Simulation summary

With ωB97M-V without VV10//ωB97X-D3(BJ), we obtain for gaseous HfCl(NH2)3 (name: triamidochlorohafnium) a permanent electric dipole moment of 2.66 D.
With ωB97M-V without VV10//ωB97X-D3(BJ), we obtain for gaseous RhCp(NH3) (name: ammine(cyclopentadienyl)rhodium) a permanent electric dipole moment of 5.07 D.
With ωB97M-V without VV10//ωB97X-D3(BJ), we obtain for gaseous CF3Br (name: bromotrifluoromethane) a permanent electric dipole moment of 0.60 D and an isotropic static electronic polarizability of 5.75 Å³.
Calculations on gaseous SbCl2I with PBE0-D3(BJ) yield a permanent electric dipole moment of 2.20 D, an orbital energy of the HOMO of -7.95 eV, a theoretical HOMO–LUMO gap of 5.60 eV, a ZPE of 7.5 kJ mol⁻¹, a molar entropy under standard conditions of pressure, 298 K of 365 J/(mol K) and an ω of the strongest IR band (harmonic) of 356 cm⁻¹.
Calculations on an isolated pair of neutral Cu and Re atoms (lowest electronic state found, positive if the Re end is positive) with scalar-relativistic r²SCAN yield a dipole at 0.35 Å internuclear separation of -1.53 D, a dipole at 0.4 Å internuclear separation of 1.22 D, a dipole at 0.45 Å internuclear separation of 2.44 D, a dipole at 0.5 Å internuclear separation of 2.93 D, a dipole at 0.6 Å internuclear separation of 2.30 D and a dipole at 0.7 Å internuclear separation of 2.75 D.
Calculations on gaseous [MgMe2]2 with PBE0-D3(BJ) yield a permanent electric dipole moment of 0.02 D, an orbital energy of the HOMO of -6.64 eV, a theoretical HOMO–LUMO gap of 5.90 eV, a ZPE of 362.7 kJ mol⁻¹, a molar entropy under standard conditions of pressure, 298 K of 486 J/(mol K) and an ω of the strongest IR band (harmonic) of 581 cm⁻¹.
Calculations on gaseous WF6(NMe3) with PBE0-D3(BJ) yield a permanent electric dipole moment of 5.73 D, an orbital energy of the HOMO of -9.18 eV, a theoretical HOMO–LUMO gap of 5.86 eV, a ZPE of 368.9 kJ mol⁻¹, a molar entropy under standard conditions of pressure, 298 K of 467 J/(mol K) and an ω of the strongest IR band (harmonic) of 666 cm⁻¹.
Calculations on gaseous SiMe3(OtBu) (name: (tert-butoxy)trimethylsilane) with ωB97M-V without VV10//ωB97X-D3(BJ) yield a permanent electric dipole moment of 0.99 D.
Calculations on gaseous BiH2(hmds) (hmds: bis(trimethylsilyl)amido) with PBE0-D3(BJ) yield a permanent electric dipole moment of 1.29 D, an orbital energy of the HOMO of -6.66 eV, a theoretical HOMO–LUMO gap of 5.78 eV, a ZPE of 634.0 kJ mol⁻¹, a molar entropy under standard conditions of pressure, 298 K of 577 J/(mol K) and an ω of the strongest IR band (harmonic) of 1792 cm⁻¹.
With ωB97X-D3(BJ), we obtain for gaseous MoO(SiH2ClO)ClI2 a magnitude of the dipole moment of 2.78 D.
With ωB97M-V without VV10//ωB97X-D3(BJ), we obtain for gaseous MoCl3(NEtMe) (name: trichloro(ethylmethylamido)molybdenum) a permanent electric dipole moment of 5.65 D.
With ωB97X-D3(BJ), we obtain for gaseous MoHClI4 a magnitude of the dipole moment of 1.86 D.
With scalar-relativistic r²SCAN, we obtain for the N–La pair (neutral atoms, isolated) (for the lowest state found, signed by the polarity of the lanthanum end) a dipole at 0.5 Å internuclear separation of 1.75 D, a dipole at 0.6 Å internuclear separation of 3.22 D, a dipole at 0.7 Å internuclear separation of 3.25 D, a dipole at 0.8 Å internuclear separation of 1.46 D, a dipole at 0.9 Å internuclear separation of 2.29 D and a dipole at 1 Å internuclear separation of 2.58 D.
Calculations on gaseous Ni(C2H4)(CO) (name: carbonyl(ethylene)nickel) with ωB97M-V without VV10//ωB97X-D3(BJ) yield a permanent electric dipole moment of 1.41 D.
With scalar-relativistic r²SCAN, we obtain for the Li–Nb pair (neutral atoms, isolated) (for the lowest state found, signed by the polarity of the niobium end) a dipole at 0.1 Å internuclear separation of 0.48 D, a dipole at 0.125 Å internuclear separation of 0.47 D, a dipole at 0.15 Å internuclear separation of 0.48 D, a dipole at 0.2 Å internuclear separation of 0.52 D, a dipole at 0.25 Å internuclear separation of 0.57 D and a dipole at 0.3 Å internuclear separation of 0.42 D.
Calculations on an isolated pair of neutral Fe and Se atoms (lowest electronic state found, positive if the Se end is positive) with scalar-relativistic r²SCAN yield a dipole at 0.6 Å internuclear separation of 2.55 D, a dipole at 0.7 Å internuclear separation of 1.45 D, a dipole at 0.8 Å internuclear separation of -0.79 D, a dipole at 0.9 Å internuclear separation of -0.49 D, a dipole at 1 Å internuclear separation of -0.14 D and a dipole at 1.1 Å internuclear separation of 0.87 D.